First-principles data

Q: What does r²SCAN give for SrCdFe₂O₆ (space group P2₁, monoclinic)?
A: The ΔE_f is -1.78 eV atom⁻¹.

Task: estimate the r²SCAN result for LiRhIrAs (space group P4/nmm).
Answer: ΔE_f -0.41 eV atom⁻¹

Task: estimate the r²SCAN result for SrRu₂Ge₂ (space group Fddd, orthorhombic).
Answer: ΔE_f -0.55 eV atom⁻¹

Task: estimate the PBE result for LiNbO₃ (space group C2/c, monoclinic).
Answer: ΔE_f -2.54 eV atom⁻¹
When LiNbO3 (R3c) is measured, the formation enthalpy is -1338 kJ/mol.

Q: What does r²SCAN give for TiPtZn₂ (space group F4̄3m, cubic)?
A: The ΔE_f is -0.60 eV atom⁻¹.

Task: estimate the r²SCAN result for ZrRuSi (space group Pnma, orthorhombic).
Answer: ΔE_f -0.98 eV atom⁻¹

Q: What does r²SCAN give for RbOH·2H₂O (space group I4mm, tetragonal)?
A: The ΔE_f is -1.21 eV atom⁻¹.
Experimentally, RbOH(H2O)2 (phase not stated) has a formation enthalpy of -250.8 kcal/mol (298 K).

Task: estimate the r²SCAN result for LaFeAs₂ (space group P2₁/m, monoclinic).
Answer: ΔE_f -0.93 eV atom⁻¹